Computed values

r²SCAN predicts that Lu1 Nd1 O6 Sc2 (Ibca, orthorhombic) has a bulk modulus of 159 GPa.